Relaxed structures from a DFT study of CHCHNH adsorbed on Co/Si-terminated CoSi2(110)

They can include metastable forms and reference structures, such as a clean host or a free molecule. Learned potentials proposed many of the starting structures, and made any amorphous part.

A slab (C2Co30H3NSi60), relaxed in rev-vdW-DF2 with the first 54 atoms held:
96
Lattice="11.3475 0 0 -3.7825 10.6985 0 0 0 25" pbc="T T F"
Co 0 0 6
Si 6.935 0.446 6
Si 9.456 1.337 6
Co 5.043 1.783 6
Si 0.63 2.229 6
Si 3.152 3.12 6
Co -1.261 3.566 6
Si 5.674 4.012 6
Si 8.195 4.904 6
Co 3.783 5.349 6
Si -0.63 5.795 6
Si 1.891 6.687 6
Co -2.522 7.132 6
Si 4.413 7.578 6
Si 6.935 8.47 6
Co 2.522 8.915 6
Si -1.891 9.361 6
Si 0.63 10.253 6
Si 1.261 0.446 7.891
Co 8.195 0.892 7.891
Si 3.783 1.337 7.891
Si 6.304 2.229 7.891
Co 1.891 2.675 7.891
Si 8.826 3.12 7.891
Si 0 4.012 7.891
Co 6.935 4.458 7.891
Si 2.522 4.904 7.891
Si 5.043 5.795 7.891
Co 0.63 6.241 7.891
Si 7.565 6.687 7.891
Si -1.261 7.578 7.891
Co 5.674 8.024 7.891
Si 1.261 8.47 7.891
Si 3.782 9.361 7.891
Co -0.63 9.807 7.891
Si 6.304 10.253 7.891
Co 0 0 9.783
Si 6.935 0.446 9.783
Si 9.456 1.337 9.783
Co 5.043 1.783 9.783
Si 0.63 2.229 9.783
Si 3.152 3.12 9.783
Co -1.261 3.566 9.783
Si 5.674 4.012 9.783
Si 8.195 4.904 9.783
Co 3.783 5.349 9.783
Si -0.63 5.795 9.783
Si 1.891 6.687 9.783
Co -2.522 7.132 9.783
Si 4.413 7.578 9.783
Si 6.935 8.47 9.783
Co 2.522 8.915 9.783
Si -1.891 9.361 9.783
Si 0.63 10.253 9.783
Co 8.195 0.874 11.606
Co 1.884 2.652 11.627
Co 6.962 4.435 11.635
Si 2.524 4.845 11.626
Si 5.084 5.761 11.635
Co -0.645 9.803 11.604
Si 1.244 0.427 11.703
Si 3.795 1.342 11.682
Si 6.294 2.214 11.683
Si 8.856 3.093 11.702
Si 0.001 4.01 11.682
Si 7.561 6.681 11.68
Si -1.278 7.595 11.693
Si 1.279 8.529 11.725
Si 3.723 9.378 11.742
Si 6.309 10.278 11.696
Co 0.672 6.284 11.76
Co 5.62 8.03 11.755
Si 7.022 0.589 13.545
Si 0.678 2.255 13.527
Si 3.167 3.113 13.53
Si 5.664 3.99 13.514
Si 8.191 4.895 13.522
Co 3.799 5.317 13.459
Si -0.718 5.732 13.469
Si 1.999 6.635 13.522
Si 7.029 8.516 13.456
Si 0.445 10.337 13.535
Co 0.001 0.029 13.576
Si 9.388 1.294 13.591
Co 5.052 1.762 13.58
Co -1.247 3.524 13.57
Co -2.523 7.133 13.56
Si 4.383 7.512 13.589
Si -1.847 9.392 13.602
Co 2.417 9.148 13.739
N 1.652 7.692 14.98
C 3.916 8.537 15.082
H 0.699 7.797 15.346
C 2.633 8.432 15.644
H 4.61 9.218 15.582
H 2.331 8.938 16.565

A slab (C2Co30H3NSi60), relaxed in rev-vdW-DF2 with the first 54 atoms held:
96
Lattice="11.3475 0 0 -3.7825 10.6985 0 0 0 25" pbc="T T F"
Co 0 0 6
Si 6.935 0.446 6
Si 9.456 1.337 6
Co 5.043 1.783 6
Si 0.63 2.229 6
Si 3.152 3.12 6
Co -1.261 3.566 6
Si 5.674 4.012 6
Si 8.195 4.904 6
Co 3.783 5.349 6
Si -0.63 5.795 6
Si 1.891 6.687 6
Co -2.522 7.132 6
Si 4.413 7.578 6
Si 6.935 8.47 6
Co 2.522 8.915 6
Si -1.891 9.361 6
Si 0.63 10.253 6
Si 1.261 0.446 7.891
Co 8.195 0.892 7.891
Si 3.783 1.337 7.891
Si 6.304 2.229 7.891
Co 1.891 2.675 7.891
Si 8.826 3.12 7.891
Si 0 4.012 7.891
Co 6.935 4.458 7.891
Si 2.522 4.904 7.891
Si 5.043 5.795 7.891
Co 0.63 6.241 7.891
Si 7.565 6.687 7.891
Si -1.261 7.578 7.891
Co 5.674 8.024 7.891
Si 1.261 8.47 7.891
Si 3.782 9.361 7.891
Co -0.63 9.807 7.891
Si 6.304 10.253 7.891
Co 0 0 9.783
Si 6.935 0.446 9.783
Si 9.456 1.337 9.783
Co 5.043 1.783 9.783
Si 0.63 2.229 9.783
Si 3.152 3.12 9.783
Co -1.261 3.566 9.783
Si 5.674 4.012 9.783
Si 8.195 4.904 9.783
Co 3.783 5.349 9.783
Si -0.63 5.795 9.783
Si 1.891 6.687 9.783
Co -2.522 7.132 9.783
Si 4.413 7.578 9.783
Si 6.935 8.47 9.783
Co 2.522 8.915 9.783
Si -1.891 9.361 9.783
Si 0.63 10.253 9.783
Co 1.856 2.685 11.639
Co 6.937 4.459 11.605
Co 0.629 6.228 11.629
Co -0.595 9.843 11.637
Si 6.314 10.214 11.649
Si 1.279 0.455 11.657
Si 3.797 1.392 11.728
Si 6.279 2.246 11.706
Si 8.832 3.139 11.705
Si -0.046 4.011 11.73
Si 2.533 4.901 11.695
Si 5.02 5.781 11.694
Si 7.596 6.697 11.696
Si -1.252 7.599 11.682
Co 5.677 7.998 11.658
Si 1.253 8.458 11.669
Si 3.791 9.332 11.664
Co 8.186 0.894 11.771
Co 0.059 0.004 13.495
Si 6.846 0.379 13.535
Si 9.576 1.296 13.488
Si 5.746 4.154 13.539
Si 8.111 4.988 13.525
Si -0.593 5.819 13.53
Si 1.887 6.65 13.537
Si 4.36 7.561 13.508
Si 6.983 8.506 13.493
Co 2.483 8.884 13.509
Si -1.84 9.372 13.539
Co 5.023 1.954 13.643
Si 0.626 2.264 13.589
Si 3.039 3.108 13.56
Co 10.013 3.659 13.628
Co 3.781 5.312 13.588
Co -2.483 7.156 13.568
Si 0.628 10.298 13.555
C 6.713 1.508 15.034
N 9.08 2.135 15.027
C 7.808 2.158 15.571
H 5.879 1.406 15.748
H 9.817 2.254 15.728
H 7.733 2.664 16.54

A slab (C2Co30H3NSi60), relaxed in rev-vdW-DF2 with the first 54 atoms held:
96
Lattice="11.3475 0 0 -3.7825 10.6985 0 0 0 25" pbc="T T F"
Co 0 0 6
Si 6.935 0.446 6
Si 9.456 1.337 6
Co 5.043 1.783 6
Si 0.63 2.229 6
Si 3.152 3.12 6
Co -1.261 3.566 6
Si 5.674 4.012 6
Si 8.195 4.904 6
Co 3.783 5.349 6
Si -0.63 5.795 6
Si 1.891 6.687 6
Co -2.522 7.132 6
Si 4.413 7.578 6
Si 6.935 8.47 6
Co 2.522 8.915 6
Si -1.891 9.361 6
Si 0.63 10.253 6
Si 1.261 0.446 7.891
Co 8.195 0.892 7.891
Si 3.783 1.337 7.891
Si 6.304 2.229 7.891
Co 1.891 2.675 7.891
Si 8.826 3.12 7.891
Si 0 4.012 7.891
Co 6.935 4.458 7.891
Si 2.522 4.904 7.891
Si 5.043 5.795 7.891
Co 0.63 6.241 7.891
Si 7.565 6.687 7.891
Si -1.261 7.578 7.891
Co 5.674 8.024 7.891
Si 1.261 8.47 7.891
Si 3.782 9.361 7.891
Co -0.63 9.807 7.891
Si 6.304 10.253 7.891
Co 0 0 9.783
Si 6.935 0.446 9.783
Si 9.456 1.337 9.783
Co 5.043 1.783 9.783
Si 0.63 2.229 9.783
Si 3.152 3.12 9.783
Co -1.261 3.566 9.783
Si 5.674 4.012 9.783
Si 8.195 4.904 9.783
Co 3.783 5.349 9.783
Si -0.63 5.795 9.783
Si 1.891 6.687 9.783
Co -2.522 7.132 9.783
Si 4.413 7.578 9.783
Si 6.935 8.47 9.783
Co 2.522 8.915 9.783
Si -1.891 9.361 9.783
Si 0.63 10.253 9.783
Co 8.182 0.883 11.628
Co 1.907 2.664 11.615
Co -0.638 9.801 11.61
Si 1.244 0.453 11.674
Si 3.8 1.333 11.704
Si 6.292 2.241 11.69
Si 8.807 3.107 11.657
Si 0.012 3.978 11.677
Co 6.943 4.49 11.68
Si 2.515 4.898 11.703
Si 5.026 5.804 11.691
Co 0.625 6.236 11.658
Si -1.27 7.581 11.724
Co 5.692 8.019 11.686
Si 1.253 8.474 11.704
Si 3.778 9.35 11.685
Si 6.312 10.259 11.693
Si 7.624 6.712 11.757
Si 6.938 0.477 13.531
Si 9.421 1.274 13.548
Si 0.664 2.238 13.529
Co 10.037 3.471 13.504
Si 5.627 4.015 13.514
Co 3.765 5.36 13.549
Si -0.65 5.657 13.455
Si 4.35 7.577 13.54
Si 6.977 8.476 13.53
Co 2.515 8.969 13.547
Si -1.852 9.492 13.505
Co 0 0.006 13.571
Co 5.044 1.794 13.571
Si 3.098 3.117 13.557
Si 8.235 4.915 13.55
Si 1.823 6.738 13.602
Si 0.564 10.253 13.574
Co -2.417 7.192 13.72
C 0.417 6.149 14.964
N -1.51 7.497 15.418
H 0.947 5.367 15.526
C -0.343 7.037 15.806
H -1.953 8.121 16.101
H 0.024 7.312 16.805
